When Tl2Te3 (monoclinic, Cc) is measured, the density is 7.988 g/cm³ (X-ray density, X-ray diffraction). According to r2SCAN+rVV10, Tl2Te3 in C2/c has a D_calc of 7.84 g/cm³, an E_compound − E_competing phases of -3 meV atom⁻¹ and an energy of cohesion of 2.65 eV per atom.
According to r2SCAN, Sr2FeTaO6 in P21/c, monoclinic has a D_calc of 6.74 g/cm³, an E_compound − E_competing phases of -30 meV atom⁻¹ and an energy of cohesion of 6.27 eV per atom.
According to r2SCAN, KSrVO4 in P212121, orthorhombic (non-spin-polarized) has a D_calc of 3.72 g/cm³ and an energy of cohesion of 5.55 eV per atom.
According to r2SCAN, Na2MgGeO4 in Pc has a D_calc of 3.23 g/cm³, an E_compound − E_competing phases of -4 meV atom⁻¹ and an energy of cohesion of 4.59 eV per atom.
At the r2SCAN level, Ra2Ru3O8 in C2/m, monoclinic shows a D_calc of 7.26 g/cm³, an E_compound − E_competing phases of 82 meV atom⁻¹ and an energy of cohesion of 5.14 eV per atom.
At the r2SCAN level, ErNi4In in F-43m shows a D_calc of 10.24 g/cm³, an E_compound − E_competing phases of -38 meV atom⁻¹ and a density of states at the Fermi level of 0.73 per eV per atom.
At the r2SCAN+rVV10 level, CsMgAlF6 in Imma shows a D_calc of 3.96 g/cm³, an E_compound − E_competing phases of -43 meV atom⁻¹ and an energy of cohesion of 5.10 eV per atom.
At the r2SCAN level, Pt8AuSn7S8 in P1, triclinic shows a D_calc of 10.16 g/cm³, an E_compound − E_competing phases of 87 meV atom⁻¹, an energy of cohesion of 4.51 eV per atom and a density of states at the Fermi level of 0.31 per eV per atom.
According to r2SCAN, ordered Ba1.5Sr0.5SnO3 in P-3m1, trigonal has a D_calc of 5.75 g/cm³, an E_compound − E_competing phases of 14 meV atom⁻¹ and an energy of cohesion of 5.09 eV per atom.
At the r2SCAN level, TiIr in Cmmm, orthorhombic shows a D_calc of 13.43 g/cm³, an E_compound − E_competing phases of -62 meV atom⁻¹, an energy of cohesion of 6.86 eV per atom and a density of states at the Fermi level of 0.65 per eV per atom.
According to r2SCAN, PaPt5 in P-3m1, trigonal (non-spin-polarized) has a D_calc of 19.55 g/cm³, an energy of cohesion of 6.50 eV per atom and a density of states at the Fermi level of 0.498 per eV per atom.
According to r2SCAN+rVV10, CoTaTe3 in P21/m, monoclinic has a D_calc of 7.99 g/cm³, an E_compound − E_competing phases of 44 meV atom⁻¹, an energy of cohesion of 4.47 eV per atom and a density of states at the Fermi level of 0.31 per eV per atom.
At the r2SCAN level, Sr3Cu20Sb11 in F-43m, cubic shows a D_calc of 7.60 g/cm³, an E_compound − E_competing phases of 63 meV atom⁻¹, an energy of cohesion of 3.43 eV per atom and a density of states at the Fermi level of 0.37 per eV per atom.
According to r2SCAN, double perovskite Ba2CoMoO6 has a D_calc of 6.62 g/cm³, an E_compound − E_competing phases of -16 meV atom⁻¹ and an energy of cohesion of 5.66 eV per atom.
At the r2SCAN level, Pd5Te in C2/m, monoclinic shows a D_calc of 11.25 g/cm³, an E_compound − E_competing phases of -16 meV atom⁻¹, an energy of cohesion of 4.00 eV per atom and a density of states at the Fermi level of 0.52 per eV per atom.
According to r2SCAN, ScAu2Al in Fm-3m has a D_calc of 11.01 g/cm³, an E_compound − E_competing phases of 30 meV atom⁻¹, an energy of cohesion of 4.35 eV per atom and a density of states at the Fermi level of 0.44 per eV per atom.